Computed values

the reaction Ir(MeCp)(cod)(g) + 9/2 CH3CH2OH(g) → Ir(s) + 9/2 CH3CHO(g) + 7 C2H4(g), cod: 1,5-cyclooctadiene
functional: optB88-vdW//rev-vdW-DF2
remark: this method missed its lab check, putting depositions too far uphill
electronic reaction energy ΔE_r: 5.21 eV
ΔG at 200 °C with each gas at 1 bar: -0.77 eV
ΔG at 300 °C with each gas at 1 bar: -1.84 eV
ΔG at 400 °C with each gas at 1 bar: -2.91 eV

reaction 3 IrCl(CO)3(g) + 13/2 SiH4(g) → Ir3Si5(s) + 3/2 SiCl2(g) + 9 CO(g) + 13 H2(g)
functional: RPBE//rev-vdW-DF2
remark: this method missed its lab check, putting depositions too far uphill
electronic reaction energy ΔE_r: 1.16 eV
ΔG at 200 °C with each gas at 1 bar: -7.69 eV
ΔG at 300 °C with each gas at 1 bar: -9.34 eV
ΔG at 400 °C with each gas at 1 bar: -11.01 eV

reaction Ru(dmbd)(CO)3(g) + 6 NH3(g) → Ru(s) + 6 HCN(g) + 3 CO(g) + 11 H2(g), dmbd: 2,3-dimethylbutadiene
functional: r2SCAN+rVV10//rev-vdW-DF2
remark: this method missed its lab check, putting depositions too far uphill
electronic reaction energy ΔE_r: 18.08 eV
ΔG at 200 °C with each gas at 1 bar: 7.07 eV
ΔG at 300 °C with each gas at 1 bar: 5.34 eV
ΔG at 400 °C with each gas at 1 bar: 3.58 eV

reaction Rh(C2H4)2(acac)(g) + 43/2 O3(g) → Rh(s) + 7 CO2(g) + 2 CO(g) + 43/2 O2(g) + 15/2 H2O(g), acac: acetylacetonate
functional: r2SCAN+rVV10//rev-vdW-DF2
remark: this method missed its lab check, putting depositions too far uphill
electronic reaction energy ΔE_r: -80.94 eV
ΔG at 200 °C with each gas at 1 bar: -91.52 eV
ΔG at 300 °C with each gas at 1 bar: -93.77 eV
ΔG at 400 °C with each gas at 1 bar: -95.96 eV

reaction TiBr4(g) + 2 SiHCl3(g) + 2 H2(g) → TiSi(s) + SiCl4(g) + 4 HBr(g) + 2 HCl(g)
functional: optB88-vdW//rev-vdW-DF2
remark: this method missed its lab check, putting depositions too far uphill
electronic reaction energy ΔE_r: 5.30 eV
ΔG at 200 °C with each gas at 1 bar: 4.03 eV
ΔG at 300 °C with each gas at 1 bar: 3.78 eV
ΔG at 400 °C with each gas at 1 bar: 3.54 eV

the reaction TiCpCl3(g) + 3 AlH3(N(CH3)3)(g) → TiAl(s) + AlCp(g) + AlCl3(g) + 3 N(CH3)3(g) + 9/2 H2(g)
functional: optB88-vdW//rev-vdW-DF2
remark: this method missed its lab check, putting depositions too far uphill
electronic reaction energy ΔE_r: 2.25 eV
ΔG at 200 °C with each gas at 1 bar: -1.27 eV
ΔG at 300 °C with each gas at 1 bar: -1.94 eV
ΔG at 400 °C with each gas at 1 bar: -2.61 eV

the reaction (CH3)3CNH2(g) → 5/4 C(s) + 1/2 N2(g) + 11/4 CH4(g)
functional: r2SCAN+rVV10//rev-vdW-DF2
remark: not checked against measurements
electronic reaction energy ΔE_r: -0.49 eV
ΔG at 200 °C with each gas at 1 bar: -2.15 eV
ΔG at 300 °C with each gas at 1 bar: -2.44 eV
ΔG at 400 °C with each gas at 1 bar: -2.73 eV

reaction 9 RhSi(s) + Si3H8(g) → 3 Rh3Si4(s) + 4 H2(g)
functional: optB88-vdW//rev-vdW-DF2
remark: not checked against measurements
electronic reaction energy ΔE_r: -0.64 eV
ΔG at 200 °C with each gas at 1 bar: -2.07 eV
ΔG at 300 °C with each gas at 1 bar: -2.34 eV
ΔG at 400 °C with each gas at 1 bar: -2.61 eV

reaction TaCp(CO)4(g) + 2 SiH4(g) → TaSi2(s) + 5/2 C2H2(g) + 4 CO(g) + 4 H2(g)
functional: r2SCAN+rVV10//rev-vdW-DF2
remark: this method missed its lab check, putting depositions too far uphill
electronic reaction energy ΔE_r: 7.93 eV
ΔG at 200 °C with each gas at 1 bar: 2.42 eV
ΔG at 300 °C with each gas at 1 bar: 1.39 eV
ΔG at 400 °C with each gas at 1 bar: 0.35 eV

the reaction 3 AlH3(N(CH3)3)(g) + MoF6(g) → Mo(s) + 3 AlHF2(g) + 3 N(CH3)3(g) + 3 H2(g)
functional: r2SCAN+rVV10//rev-vdW-DF2
remark: this method missed its lab check, putting depositions too far uphill
electronic reaction energy ΔE_r: -4.87 eV
ΔG at 200 °C with each gas at 1 bar: -8.54 eV
ΔG at 300 °C with each gas at 1 bar: -9.24 eV
ΔG at 400 °C with each gas at 1 bar: -9.95 eV

reaction Sc(acac)3(g) + 6 Al(C2H5)3(g) → Al3Sc(s) + 3 Al(C2H5)2(acac)(g) + 12 C2H4(g) + 6 H2(g), acac: acetylacetonate
functional: optB88-vdW//rev-vdW-DF2
remark: this method missed its lab check, putting depositions too far uphill
electronic reaction energy ΔE_r: 8.75 eV
ΔG at 200 °C with each gas at 1 bar: -1.16 eV
ΔG at 300 °C with each gas at 1 bar: -2.88 eV
ΔG at 400 °C with each gas at 1 bar: -4.59 eV

the reaction 5 MoI4(g) + 38/3 SiH3Cl(g) → Mo5Si3(s) + 20/3 SiClI3(g) + 3 SiCl2(g) + 19 H2(g)
functional: RPBE//rev-vdW-DF2
remark: this method missed its lab check, putting depositions too far uphill
electronic reaction energy ΔE_r: -5.03 eV
ΔG at 200 °C with each gas at 1 bar: -10.57 eV
ΔG at 300 °C with each gas at 1 bar: -11.57 eV
ΔG at 400 °C with each gas at 1 bar: -12.60 eV

reaction 2 PtCl2(CO)2(g) + 2 SiH2I2(g) → Pt2Si(s) + SiCl4(g) + 4 CO(g) + 2 H2(g) + 2 I2(g)
functional: r2SCAN+rVV10//rev-vdW-DF2
remark: this method missed its lab check, putting depositions too far uphill
electronic reaction energy ΔE_r: -0.40 eV
ΔG at 200 °C with each gas at 1 bar: -3.46 eV
ΔG at 300 °C with each gas at 1 bar: -4.04 eV
ΔG at 400 °C with each gas at 1 bar: -4.61 eV

reaction 2 RuCp2(g) + 3 SiH3N(CH3)2(g) → Ru2Si3(s) + 3 CH3NCH2(g) + 10 C2H2(g) + 6 H2(g)
functional: RPBE//rev-vdW-DF2
remark: this method missed its lab check, putting depositions too far uphill
electronic reaction energy ΔE_r: 19.95 eV
ΔG at 200 °C with each gas at 1 bar: 8.23 eV
ΔG at 300 °C with each gas at 1 bar: 6.11 eV
ΔG at 400 °C with each gas at 1 bar: 3.97 eV

the reaction 19/3 AlI3(g) + 5 NiCl2(g) → Ni5Al3(s) + 10/3 AlCl3(g) + 19/2 I2(g)
functional: optB88-vdW//rev-vdW-DF2
remark: this method missed its lab check, putting depositions too far uphill
electronic reaction energy ΔE_r: -3.59 eV
ΔG at 200 °C with each gas at 1 bar: -3.14 eV
ΔG at 300 °C with each gas at 1 bar: -3.05 eV
ΔG at 400 °C with each gas at 1 bar: -2.94 eV

reaction W(C6H6)2(g) + 5 SiH2I2(g) → WSi2(s) + 3 SiI2(g) + 6 C2H2(g) + 3 H2(g) + 4 HI(g)
functional: rev-vdW-DF2
remark: this method missed its lab check, putting depositions too far uphill
electronic reaction energy ΔE_r: 16.84 eV
ΔG at 200 °C with each gas at 1 bar: 8.71 eV
ΔG at 300 °C with each gas at 1 bar: 7.21 eV
ΔG at 400 °C with each gas at 1 bar: 5.69 eV